{"formula": "a-InGaZnO (In:Ga:Zn = 1:1:4)", "case": "O atom (bonded to 2 In and 2 Zn at 1.93 to 2.52 Å), defect-free, quenched sample 6", "xc": "LAK on r²SCAN geometries", "remark": "such values missed their lab check; a learned potential made the glass", "¹⁷O quadrupole coupling C_Q (eQV_zz/h) [MHz]": 2.01}
{"formula": "low-density a-InGaZnO4 (ρ = 4.75 g/cm³)", "case": "O atom (bonded to 2 In, 1 Ga and 1 Zn; 3.37 Å from the defect) at an O vacancy with one H 4.3 Å away (charge +1; as H on metal; the missing O was bonded to 2 In and 1 Ga; the metals nearest to the vacant site are Ga at 1.9 Å, In at 2.4 Å, In at 2.9 Å, Zn at 3.3 Å and Zn at 4.0 Å)", "xc": "DFT (r2SCAN)", "remark": "such values missed their lab check; a learned potential made the glass; the sign means little, as η is near 1", "¹⁷O quadrupole coupling C_Q (eQV_zz/h) [MHz]": 0.79, "ηQ": 0.90}
{"formula": "amorphous gallium zinc oxide with an atomic Ga:Zn ratio of 1:2", "case": "O atom (bonded to 2 Ga and 1 Zn at 1.89 to 2.07 Å), defect-free, quenched sample 7", "xc": "r²SCAN with semicore states", "remark": "such values missed their lab check; a learned potential made the glass", "¹⁷O quadrupole coupling C_Q (eQV_zz/h) [MHz]": 4.32}
{"formula": "amorphous gallium zinc oxide with an atomic Ga:Zn ratio of 2:1", "case": "O atom (bonded to 3 Ga; 3.03 Å from the defect) at an O vacancy holding one H (charge +1; as H on metal; the missing O was bonded to 2 Ga and 2 Zn; nearest metals Ga at 2.2 Å, Zn at 2.4 Å, Ga at 2.4 Å, Zn at 2.6 Å and Ga at 3.5 Å)", "xc": "HSE06 on r²SCAN geometries", "remark": "such values missed their lab check; a learned potential made the glass", "¹⁷O quadrupole coupling C_Q (eQV_zz/h) [MHz]": 6.52}
{"formula": "amorphous In-Ga oxide (In:Ga = 1:5)", "case": "O atom (bonded to 1 In and 2 Ga; 3.02 Å from the defect) at an O vacancy holding one H (charge -1; as H on metal; the missing O was bonded to 1 In and 2 Ga; nearest metals Ga at 1.3 Å, Ga at 2.0 Å, In at 2.2 Å, Ga at 3.5 Å and Ga at 3.6 Å)", "xc": "DFT (r2SCAN)", "remark": "such values missed their lab check; a learned potential made the glass; metals trap two of the electrons, and in HSE06 such forms are almost never as stable as charge +1", "¹⁷O quadrupole coupling C_Q (eQV_zz/h) [MHz]": 3.73, "ηQ": 0.27}
{"formula": "a-InGaZnO (In:Ga:Zn = 1:3:2)", "case": "O atom (bonded to 1 In and 2 Ga; 2.43 Å from the defect) at interstitial H (charge -1; as a hydroxyl; nearest metals Ga at 2.4 Å, Ga at 2.7 Å, Ga at 2.7 Å, In at 2.7 Å and In at 2.8 Å)", "xc": "HSE06 on r²SCAN geometries", "remark": "such values missed their lab check; a learned potential made the glass; metals trap two of the electrons, and in HSE06 such forms are almost never as stable as charge +1", "¹⁷O quadrupole coupling C_Q (eQV_zz/h) [MHz]": 4.52}
{"formula": "amorphous indium zinc oxide with an atomic In:Zn ratio of 5:1", "case": "O atom (bonded to 4 In; to 3 In without the defect; 3.90 Å from the defect) at an O vacancy (charge +2; the missing O was bonded to 3 In and 1 Zn; nearest metals Zn at 1.3 Å, In at 2.3 Å, In at 2.4 Å, In at 2.9 Å and Zn at 3.2 Å)", "xc": "LAK on r²SCAN geometries", "remark": "such values missed their lab check; a learned potential made the glass; includes a lasting rearrangement of the glass; the sign means little, as η is near 1", "¹⁷O quadrupole coupling C_Q (eQV_zz/h) [MHz]": 2.19}
{"formula": "a-InGaZnO (In:Ga:Zn = 3:1:1)", "case": "O atom (bonded to 3 In at 2.06 to 2.08 Å), defect-free, quenched sample 5", "xc": "r²SCAN with semicore states", "remark": "such values missed their lab check; a learned potential made the glass", "¹⁷O quadrupole coupling C_Q (eQV_zz/h) [MHz]": 3.13}
{"formula": "a-InGaZnO (In:Ga:Zn = 1:2:1)", "case": "O atom (bonded to 2 Ga and 2 Zn; 3.00 Å from the defect) at interstitial H (charge -1; as H on metal; nearest metals Zn at 1.6 Å, Zn at 1.8 Å, Zn at 2.9 Å, In at 3.3 Å and Ga at 3.5 Å)", "xc": "LAK on r²SCAN geometries", "remark": "such values missed their lab check; a learned potential made the glass; usually not the lowest form at this charge; includes a lasting rearrangement of the glass", "¹⁷O quadrupole coupling C_Q (eQV_zz/h) [MHz]": 2.62}
{"formula": "amorphous indium zinc oxide with an atomic In:Zn ratio of 2:1", "case": "O atom (bonded to 2 In and 2 Zn; 3.31 Å from the defect) at an O vacancy (charge +2; the missing O was bonded to 2 In and 1 Zn; nearest metals In at 2.4 Å, Zn at 2.6 Å, In at 2.8 Å, In at 3.0 Å and In at 3.1 Å)", "xc": "LAK on r²SCAN geometries", "remark": "such values missed their lab check; a learned potential made the glass", "¹⁷O quadrupole coupling C_Q (eQV_zz/h) [MHz]": 2.36}
{"formula": "Ga2O3 (amorphous)", "case": "O atom (bonded to 3 Ga at 1.89 to 1.99 Å), defect-free, quenched sample 7", "xc": "r²SCAN with semicore states", "remark": "such values missed their lab check; a learned potential made the glass", "¹⁷O quadrupole coupling C_Q (eQV_zz/h) [MHz]": 2.34}
{"formula": "amorphous In-Ga oxide (In:Ga = 1:1)", "case": "O atom (bonded to 2 In and 2 Ga at 1.86 to 2.48 Å), defect-free, quenched sample 5", "xc": "LAK on r²SCAN geometries", "remark": "such values missed their lab check; a learned potential made the glass", "¹⁷O quadrupole coupling C_Q (eQV_zz/h) [MHz]": -3.04}
{"formula": "amorphous indium zinc oxide with an atomic In:Zn ratio of 1:2", "case": "O atom (bonded to 1 In and 3 Zn; 3.15 Å from the defect) at an O vacancy holding one H (charge +1; as H on metal; the missing O was bonded to 1 In and 3 Zn; nearest metals Zn at 1.9 Å, Zn at 1.9 Å, In at 2.4 Å, Zn at 2.8 Å and In at 3.0 Å)", "xc": "DFT (r2SCAN)", "remark": "such values missed their lab check; a learned potential made the glass; includes a lasting rearrangement of the glass", "¹⁷O quadrupole coupling C_Q (eQV_zz/h) [MHz]": 2.80, "ηQ": 0.62}
{"formula": "amorphous In-Ga-Zn oxide (In:Ga:Zn = 1:4:1)", "case": "O atom (bonded to 1 In, 1 Ga and 1 Zn; 3.92 Å from the defect) at an O vacancy (charge 0; the missing O was bonded to 1 In, 1 Ga and 1 Zn; nearest metals In at 2.3 Å, Zn at 2.3 Å, Ga at 2.6 Å, Ga at 2.6 Å and Zn at 3.2 Å)", "xc": "HSE06 on r²SCAN geometries", "remark": "such values missed their lab check; a learned potential made the glass; it may ionize in a larger cell; includes a lasting rearrangement of the glass", "¹⁷O quadrupole coupling C_Q (eQV_zz/h) [MHz]": -5.13}
{"formula": "amorphous gallium zinc oxide with an atomic Ga:Zn ratio of 5:1", "case": "O atom (bonded to 3 Ga; 3.28 Å from the defect) at interstitial H (charge -1; as a hydroxyl; nearest metals Zn at 2.5 Å, Ga at 2.5 Å, Ga at 2.5 Å, Ga at 2.6 Å and Ga at 2.8 Å)", "xc": "HSE06 on r²SCAN geometries", "remark": "such values missed their lab check; a learned potential made the glass; metals trap two of the electrons; includes a lasting rearrangement of the glass", "¹⁷O quadrupole coupling C_Q (eQV_zz/h) [MHz]": 4.63}
{"formula": "a-InGaZnO (In:Ga:Zn = 2:1:3)", "case": "O atom (bonded to 1 In and 3 Zn; 3.71 Å from the defect) at interstitial H (charge -1; as H on metal; nearest metals Zn at 1.9 Å, In at 1.9 Å, Zn at 2.1 Å, Zn at 2.2 Å and In at 3.4 Å)", "xc": "DFT (r2SCAN)", "remark": "such values missed their lab check; a learned potential made the glass; usually not the lowest form at this charge; includes a lasting rearrangement of the glass; the sign means little, as η is near 1", "¹⁷O quadrupole coupling C_Q (eQV_zz/h) [MHz]": 1.73, "ηQ": 0.99}
{"formula": "a-InGaZnO (In:Ga:Zn = 2:1:2)", "case": "O atom (bonded to 2 In and 1 Zn; 2.77 Å from the defect) at interstitial H (charge -1; as H on metal; nearest metals Zn at 1.6 Å, Ga at 1.8 Å, In at 2.8 Å, In at 3.1 Å and In at 3.3 Å)", "xc": "LAK on r²SCAN geometries", "remark": "such values missed their lab check; a learned potential made the glass; usually not the lowest form at this charge", "¹⁷O quadrupole coupling C_Q (eQV_zz/h) [MHz]": 4.46}
{"formula": "amorphous indium gallium oxide with an atomic In:Ga ratio of 1:2", "case": "O atom (bonded to 2 Ga; to 3 Ga without the defect; 2.77 Å from the defect) at an O vacancy with one H 3.4 Å away (charge +1; as H on metal; the missing O was bonded to 1 In and 3 Ga; the metals nearest to the vacant site are Ga at 1.8 Å, Ga at 2.0 Å, Ga at 2.2 Å, In at 2.7 Å and Ga at 3.3 Å)", "xc": "HSE06 on r²SCAN geometries", "remark": "such values missed their lab check; a learned potential made the glass", "¹⁷O quadrupole coupling C_Q (eQV_zz/h) [MHz]": 4.54}
{"formula": "a-InGaZnO (In:Ga:Zn = 4:1:1)", "case": "O atom (bonded to 4 In; 3.73 Å from the defect) at an O vacancy holding one H (charge +1; as H on metal; the missing O was bonded to 4 In; nearest metals In at 2.1 Å, In at 2.2 Å, In at 2.3 Å, In at 2.8 Å and In at 3.8 Å)", "xc": "LAK on r²SCAN geometries", "remark": "such values missed their lab check; a learned potential made the glass", "¹⁷O quadrupole coupling C_Q (eQV_zz/h) [MHz]": -1.30}
{"formula": "amorphous indium zinc oxide with an atomic In:Zn ratio of 1:1", "case": "O atom (bonded to 1 In and 3 Zn; 3.73 Å from the defect) at interstitial H (charge -1; as a hydroxyl; nearest metals In at 2.6 Å, Zn at 2.6 Å, In at 2.6 Å, In at 2.9 Å and Zn at 2.9 Å)", "xc": "LAK on r²SCAN geometries", "remark": "such values missed their lab check; a learned potential made the glass; metals trap two of the electrons, and in HSE06 such forms are almost never as stable as charge +1; includes a lasting rearrangement of the glass", "¹⁷O quadrupole coupling C_Q (eQV_zz/h) [MHz]": 3.35}
{"formula": "amorphous In-Ga oxide (In:Ga = 2:1)", "case": "O atom (bonded to 2 In and 2 Ga; 2.91 Å from the defect) at an O vacancy holding one H (charge -1; as H on metal; the missing O was bonded to 1 In and 2 Ga; nearest metals In at 1.5 Å, Ga at 2.1 Å, Ga at 2.1 Å, In at 3.2 Å and Ga at 3.4 Å)", "xc": "DFT (r2SCAN)", "remark": "such values missed their lab check; a learned potential made the glass; the structure isn't a minimum in HSE06; it may ionize in a larger cell; metals trap two of the electrons, and in HSE06 such forms are almost never as stable as charge +1", "¹⁷O quadrupole coupling C_Q (eQV_zz/h) [MHz]": 1.62, "ηQ": 0.41}
{"formula": "amorphous indium zinc oxide with an atomic In:Zn ratio of 1:5", "case": "O atom (bonded to 1 In and 3 Zn; 3.75 Å from the defect) at an O vacancy with one H 4.0 Å away (charge -1; as H on metal; the missing O was bonded to 4 Zn; the metals nearest to the vacant site are In at 1.9 Å, Zn at 2.0 Å, Zn at 2.0 Å, Zn at 2.0 Å and In at 3.2 Å)", "xc": "LAK on r²SCAN geometries", "remark": "such values missed their lab check; a learned potential made the glass; it may ionize in a larger cell; metals trap two of the electrons, and in HSE06 such forms are almost never as stable as charge +1", "¹⁷O quadrupole coupling C_Q (eQV_zz/h) [MHz]": 2.73}
{"formula": "In2O3 (amorphous)", "case": "O atom (bonded to 4 In at 2.08 to 2.58 Å), defect-free, quenched sample 5", "xc": "r²SCAN with semicore states", "remark": "such values missed their lab check; a learned potential made the glass", "¹⁷O quadrupole coupling C_Q (eQV_zz/h) [MHz]": 4.54}
{"formula": "a-InGaZnO (In:Ga:Zn = 5:1:3)", "case": "O atom (bonded to 4 In; 2.70 Å from the defect) (the lower in coupling of 2 such) at an O vacancy holding one H (charge -1; as H on metal; the missing O was bonded to 4 In; nearest metals In at 1.8 Å, In at 1.9 Å, In at 2.1 Å, In at 2.8 Å and Ga at 3.7 Å)", "xc": "DFT (r2SCAN)", "remark": "such values missed their lab check; a learned potential made the glass; it may ionize in a larger cell; metals trap two of the electrons, and in HSE06 such forms are almost never as stable as charge +1", "¹⁷O quadrupole coupling C_Q (eQV_zz/h) [MHz]": -3.73, "ηQ": 0.45}